Computed values

crystal & system & theory & remark & change in adsorption energy relative to the clean surface (positive = weaker binding) [eV] \\
\hline
atomic H adsorbed on Mo(110) precovered with 1.1 PhMe per nm² & 1.75 nm² cell & r2SCAN+rVV10//rev-vdW-DF2 & the same calculation in rev-vdW-DF2 missed its lab check on clean surfaces; the clean surface's cell may differ in width & -0.01 \\
SiHCl3* on Si-terminated tetragonal MoSi2(112) with Mo* preadsorbed at 19.4 nm⁻² & surface cell area 1.24 nm² & r2SCAN+rVV10//rev-vdW-DF2 & the same calculation in rev-vdW-DF2 missed its lab check on clean surfaces; an adsorbed state may be short-lived; it may split as it lands; it binds differently on the clean surface & -0.87 \\